Calculated properties

compound & space group & system & functional & remark & result \\
\hline
PbSnBeMgAs$_{4}$ & C2, No. 5 & ordered, space group I-4 & DFT (PBEsol) & - & unit cell dimension a 8.194 Å; b-axis length 11.99 Å; c lattice constant 5.800 Å; mass per unit volume 5.423 g/cm³; mean nearest-neighbor separation 2.411 Å \\
Ta$_{5}$V$_{3}$ & P4/mmm, No. 123 & +2% equibiaxial strain in (001) & DFT (PBEsol) & - & calculated VBM–CBM gap 0.00 eV \\
Fe$_{5}$Si$_{7}$ & I4mm, No. 107 & - & r2SCAN meta-GGA & - & mass per unit volume 5.231 g/cm³; mean nearest-neighbor separation 2.274 Å; unit cell dimension a 7.272 Å; c lattice constant 5.713 Å; mean first-shell distance at the Si site 2.450 Å \\
CO$_{2}$ & P4$_{2}$/mnm, No. 136 & pressure: 2 GPa & SCAN+rVV10 & doubtful & directionally averaged hole effective mass (harmonic mean) 2.252 m_e \\
CoZnKH$_{6}$ & P312, No. 149 & pressure: 10 GPa & r2SCAN meta-GGA & - & mean atomic volume 8.9 Å^3/atom \\
In2AlN3 & P3m1 & +1.5% uniaxial strain along [0001] & LAK & - & electron band mass 0.13 m_e \\
Ca$_{4}$AsSe$_{2}$Cl & I4/mmm, No. 139 & - & BLYP & - & mean atomic volume 27.6 Å^3/atom \\
CuRu$_{3}$ & Pmm2, No. 25 & - & DFT-LDA & doubtful: it includes the strain energy of another functional's geometry & E$_{f}$ 0.27 eV atom⁻¹ \\